r2SCAN+rVV10 with HSE06 band edges predicts that hexagonal InN(11-20) deposited on B3 AlSb(110) has a valence band offset ΔEv (positive if lower in AlSb) of -1.10 eV and a conduction band offset ΔEc (positive if lower in AlSb) of -1.97 eV.
r2SCAN+rVV10 predicts that cubic CaSe(100) grown on rock-salt NiO(100) has a work of separation of 0.68 J m-2, a minimum interfacial distance of 2.74 Å and an interface dipole (ID) of 0.29 eV.
r2SCAN with hybrid band edges gives 4H-SiC covered by amorphous Sc0.9Al0.1O1.29N0.14 (remark: a learned potential made the glass) a valence band offset ΔEv (positive if lower in Sc0.9Al0.1O1.29N0.14) of 1.45 eV.
r2SCAN+rVV10 with HSE06 band edges predicts that 1L HfS2 on an IrO2(110) electrode (remark: this method failed a lab check: a barrier's change between two contacts, against spectra) has an Ec − EF at the interface of 0.965 eV and an EF − Ev at the interface of 1.088 eV.
r2SCAN with HSE06 band edges predicts that ZrIr2 on AlSb(001) (remark: this method failed its lab check) has an Ec − EF at the interface of 0.98 eV and an EF − Ev at the interface of 0.59 eV.
r2SCAN with HSE06 band edges predicts that Ta3Au on β-Ga2O3(001) (remark: this method failed its lab check) has an Ec − EF at the interface of 0.00 eV and an EF − Ev at the interface of 4.18 eV.
r²SCAN gives Zr5Si3 on In2AsP(001) an interfacial energy per unit area (γ_int) of -0.20 J m-2.
r²SCAN gives 1L MoS2 covered by amorphous Ta2O5 (remark: a learned potential made the glass; this method failed its lab check) an insulator mass density ρ of 6.855 g/cm^3 and a gate dielectric optical permittivity ε_opt of 3.909.